{"formula": "K2Mg3SiP4", "sg": "C222, no. 21", "xc": "HSE06", "theoretical band gap [eV]": 2.0}
{"formula": "TiCrB2", "sg": "Amm2, no. 38", "xc": "r²SCAN", "net magnetic moment [μB per atom]": 0.0}
{"formula": "Cs2HfS3", "sg": "C2/m, no. 12", "xc": "PBE", "net magnetic moment [μB per atom]": 0.0}
{"formula": "Na2MgMn3Cl11", "sg": "Cm, no. 8", "xc": "r²SCAN+U", "remark": "the magnetic order is undecided", "largest atomic moment [μB]": 4.37, "magnetisation [T]": 0.40, "lead of parallel spins over the best other order [meV per magnetic atom]": 0.0}
{"formula": "TlLuZrS6", "sg": "Pmmm, no. 47", "xc": "HSE06", "theoretical least direct gap [eV]": 0.97}
{"formula": "K2SrWO5", "sg": "P4mm", "xc": "r²SCAN", "formation energy [eV per atom]": -2.3}
{"formula": "RaSr2I6", "sg": "P-31m", "xc": "DD-RSH-CAM with spin-orbit coupling", "theoretical band gap [eV]": 6.1}
{"formula": "NbRhPd2", "sg": "P4/mmm, no. 123", "xc": "r²SCAN", "bulk modulus [GPa]": 235}